BaAs3 (No. 14) by DFT-HSE06 => computed electronic band gap 1.59 eV
CrRb2CsF6 (No. 225) by DD-RSH-CAM => computed electronic band gap 10.91 eV
AlPt8 (No. 139), (100)-oriented surface, film thickness 16.5 Å by SG4 => computed electronic band gap 0.00 eV
ordered W0.4Mo0.6 (No. 139), (110)-oriented surface, film thickness 8.9 Å by DFT-r2SCAN => computed electronic band gap 0.00 eV
NiO2F (No. 20), (110)-oriented surface, film thickness 4.0 Å by PBEsol+DMFT => computed electronic band gap 0.00 eV
Ga4PdSc5 (No. 123), (101)-oriented surface, film thickness 13.0 Å by DFT-HSE06 => computed electronic band gap 0.00 eV
Ti2NbTe5Se (No. 8) by DFT-HSE06 => computed electronic band gap 0.00 eV
Ba2IrO3 (Immm), (010) surface, 6.0 Å film by DFT-HSE06 => computed electronic band gap 0.00 eV
PdK2F3Br (No. 38), (010)-oriented surface, film thickness 9.9 Å by DFT-PBEsol => computed electronic band gap 1.17 eV
La2Ca3 (No. 166), (11-20)-oriented surface, film thickness 7.5 Å by DFT-r2SCAN => computed electronic band gap 0.00 eV
NbZr2HfS8 (No. 12) by MS1 => computed electronic band gap 0.00 eV
Al4Pt4Ba, (101) thin film, ca. 8 Å thick, in the ordered crystal's own setting, outermost Al sites occupied by Ga by DFT-HSE06 => computed electronic band gap 0.00 eV